Al$_4$CN$_2$O (I$\bar{4}$2m, tetragonal), neutral vacant C site, periodic cell with 40 atoms
functional: DD-RSH-CAM
calculated widest gap in the density of states around E$_F$: 2.151 eV
calculated occupied-unoccupied gap: 1.426 eV
total spin moment m$_s$ of the cell: 2 μ_B
largest local magnetic moment (spin contribution): 0.117 μ_B

NiAs-type AlAs (P63/mmc), Re substituting for Al, 1 in 36
functional: PBEsol
remark: doubtful
ΔE$_{sub}$: 1.7 eV

Au$_4$InSnSb$_2$ (I4/mmm, tetragonal), Ag substituting for Au (next to 2 In, 2 Sb and 2 Sn), substitution level 1/16
functional: r²SCAN
N(E) within ~0.4 eV of E$_F$: 0.455 states/eV per atom

RhIr$_3$ (Fmmm, orthorhombic)
functional: r²SCAN
Debye temperature derived from elastic moduli: 458.4 K

Ca$_5$Al$_4$ (C2/m, monoclinic), neutral vacant Ca site (7-fold site), periodic cell with 36 atoms
functional: HISS
N(E) within ~0.4 eV of E$_F$: 0.540 states/eV per atom

NaBa$_2$O$_6$I (I4/mmm, tetragonal), S substituting for O, substitution level 1/18
functional: WC
calculated widest gap in the density of states around E$_F$: 1.850 eV
calculated occupied-unoccupied gap: 1.850 eV

ordered Zr$_{0.5}$Ti$_{0.5}$Se$_2$ (P2/m, monoclinic), vanadium substituting for Zr, substitution level 1/4
functional: HSE06+D3(BJ)
N(E) within ~0.4 eV of E$_F$: 0.159 states/eV per atom
spin polarisation near the Fermi level: 13.79 %
total spin moment m$_s$ of the cell: 1.962 μ_B
largest local magnetic moment (spin contribution): 1.837 μ_B

Nb$_2$RuIr$_9$ (P4/mmm, tetragonal), neutral vacant Ru site, 48-atom supercell, referenced to the pure elements
functional: r²SCAN
remark: doubtful
formation energy: 1.1 eV

Mg$_3$BN$_3$ (magnesium boron nitride) (P4/mmm, tetragonal), Pb substituting for B, substitution level 1/8
functional: PBEsol
remark: doubtful
total spin moment m$_s$ of the cell: 0.333 μ_B
largest local magnetic moment (spin contribution): 0.118 μ_B

W$_3$Mo$_2$S$_7$Se$_3$ (Cm, monoclinic)
functional: rVV10
V/N: 19 Å^3/atom

MgScIrNi (F$\bar{4}$3m, cubic), (110)-oriented surface, 11.0 Å thick film
functional: r²SCAN
N(E) within ~0.2 eV of E$_F$: 0.478 states/eV per atom

TiPt$_3$Si$_6$ (P3m1, trigonal)
functional: PBEsol
N(E) within ~0.2 eV of E$_F$: 0.406 states/eV per atom
modulus of rigidity (Hill average): 49.53 GPa
isotropic Young's modulus in the Voigt–Reuss–Hill (VRH) scheme: 134.6 GPa
elastic stiffness c11: 196.7 GPa
elastic stiffness c12: 140.3 GPa
elastic stiffness c13: 113.4 GPa

K$_2$SBr$_3$Cl$_3$ (Fmm2, orthorhombic)
functional: PBEsol+D3(BJ)
formation energy per atom: -1.4 eV per atom

BaIrGe (P4/nmm, tetragonal), Si substituting for Ge, substitution level 1/16
functional: HSE06
N(E) within ~0.4 eV of E$_F$: 0.473 states/eV per atom

Sr2CuGaO3S (P4/nmm), Sn substituting for Ga, 25% Sn
functional: HSE06
calculated occupied-unoccupied gap: 0.000 eV

Sr$_2$Rh$_4$Sn$_3$Bi (P$\bar{4}$m2, tetragonal)
functional: HLE17
N(E) within ~0.4 eV of E$_F$: 0.591 states/eV per atom

Hf$_3$VCN$_3$ (Amm2, orthorhombic), neutral vanadium-on-Hf antisite defect (next to 1 C and 5 N), periodic cell with 32 atoms
functional: r²SCAN
spin polarisation near the Fermi level: 21.37 %

Zn2NI (Pnma), (001) surface, 11.8 Å film
functional: r²SCAN+D3(BJ)-ATM
IP: 6.3 eV

Mn$_2$Co$_4$Ga$_2$C (I4/mmm, tetragonal), (101)-oriented surface, 12.6 Å thick film
functional: r²SCAN
calculated band-gap energy: 0.0 eV

LaIr$_2$SnGe (P4/nmm, tetragonal), In substituting for Ge, substitution level 1/8
functional: GAM
N(E) within ~0.4 eV of E$_F$: 0.682 states/eV per atom

HRhS$_2$ (Pmn2$_1$, orthorhombic), 2D form, 3L
functional: TPSS
IP: 5.4 eV

Cu$_4$Al (P2$_1$3, cubic), Hg substituting for Al, substitution level 1/8
functional: r²SCAN
N(E) within ~0.4 eV of E$_F$: 0.292 states/eV per atom

Cd$_5$Zn$_3$Se$_6$Te$_2$ (R3m, rhombohedral)
functional: HSE06
unit-cell parameter a: 4.291 Å
c-axis length: 84.97 Å

Y$_2$Ir$_4$CuP$_3$ (P$\bar{4}$m2, tetragonal), neutral vacant Y site, periodic cell with 40 atoms
functional: PBEsol
N(E) within ~0.4 eV of E$_F$: 0.345 states/eV per atom